{"formula": "ZrSn2SSe5", "sg": "P3m1", "case": "lattice parameters set to TiSn2SSe5 values", "xc": "r²SCAN+rVV10", "lowest optical phonon at the zone centre (negative if imaginary) [cm⁻¹]": 21.54}
{"formula": "Au3Ga2", "sg": "P-3m1", "xc": "MS-B86bl", "density of states within about 0.2 eV of the Fermi level [states/eV per atom]": 0.291}
{"formula": "BaSr2SnO", "sg": "P4/mmm", "xc": "r2SCAN meta-GGA", "density [g/cm³]": 5.089, "mean distance to the nearest neighbour [Å]": 2.840, "lattice constant a [Å]": 5.221, "lattice constant c [Å]": 5.354, "mean distance from Ba to its 2 nearest neighbours [Å]": 2.677, "mean distance from Sr to its 2 nearest neighbours [Å]": 2.610}
{"formula": "zinc-blende InSb", "sg": "F-43m", "lab value": "thermal conductivity = 15.9 W/(m K) (298 K)", "xc": "DFT (PBEsol)", "mean lattice thermal conductivity at 300 K [W/(m K)]": 13.73, "mean lattice thermal conductivity at 300 K with a single isotope of each element [W/(m K)]": 13.81}
{"formula": "manganese metasilicate", "sg": "R-3", "case": "under biaxial strain of +0.8% in the (0001) plane", "xc": "DFT (PBEsol)", "lowest optical phonon at the zone centre (negative if imaginary) [cm⁻¹]": 166.0}
{"formula": "NbOCl2Br", "sg": "C2/m", "case": "at 8 GPa", "xc": "rVV10", "remark": "without LO-TO splitting", "top optical phonon [cm⁻¹]": 451}
{"formula": "MgAg2GeSe4", "sg": "I-4", "case": "+0.8% uniaxial strain along [100]", "xc": "r²SCAN+D3(BJ)-ATM", "volume [Å³ per atom]": 26}
{"formula": "BaLiSn", "sg": "P63/mmc", "xc": "HSE06 hybrid DFT", "volume [Å³ per atom]": 33}